Compound	System	Functional	Remark	Initial-state energy (molecule next to the bond) referenced to the free gas and the bare glass [eV]
amorphous SiC:H with a hydrogen content of 42 at.% (simulation cell Si40C44H60)	reaction Si-CH3 + HCl → Si-Cl + CH4 of one molecule with one Si-CH3 bond, at one 1.89 Å bond picked for a low product, with the attacked Si bonded to 4 C, and the leaving C to 3 H and 1 Si at angles of 104°, 109° and 122° to the bond	PBE0-D3(BJ) on r2SCAN+rVV10 geometries	not checked against measurements; the glass is a bond-switching model	-0.35
organosilicate glass (SiCOH) with 25% of its bridges as Si-CH2-Si (Si32C16O48H32 model)	reaction Si-C + HF → Si-F + H-C of one molecule with one Si-C bond, scissile bond of 1.85 Å chosen to give a low-energy transition structure, attacked Si center bearing 2 O and 2 C, departing C bearing 2 H and 2 Si, angled 107°, 108° and 120° from that bond	rev-vdW-DF2 on r2SCAN+rVV10 geometries	not checked against measurements; the glass is a bond-switching model	-0.46
organosilicate glass (SiCOH) with CH3/Si = 1 (Si22C22O33H66 model)	reaction Si-O + H2O → Si-OH + H-O of one molecule with one Si-O bond, one bond chosen as representative, 1.62 Å long, coordination 3 O + 1 C at the attacked Si and 2 Si at the leaving O, angle at that O 168°	rev-vdW-DF2 on r2SCAN+rVV10 geometries	not checked against measurements; the glass is a bond-switching model	-0.11
amorphous HfSiO4 network	reaction Hf-O + H2O → Hf-OH + H-O of one molecule with one Hf-O bond, single typical site: bond length 2.07 Å, Hf under attack with 6 O neighbors, departing O with 3 Hf neighbors and angles to the bond of 98° and 138°	PBE0-D3(BJ) on r2SCAN+rVV10 geometries	not checked against measurements; a learned potential made the glass; other bonds change too; the search is unsure in glasses with a metal	-1.12